{"compound": "tin lead cadmium sulfide (Sn2PbCd2S5)", "space_group": "C2/m", "method": "MS-PBEl", "remark": "doubtful: it includes the strain energy of another functional's geometry", "energy of mixing from Pb3Cd2S5 and Sn3Cd2S5 in the C2/m structure [meV/atom]": -0.633}
{"compound": "SnPb2Cd2S5", "space_group": "Cm", "method": "r2SCAN", "remark": "doubtful: the cell and its end members may not have kept one structure", "energy of mixing from Pb3Cd2S5 and Sn3Cd2S5 in the C2/m structure [meV/atom]": -1.873}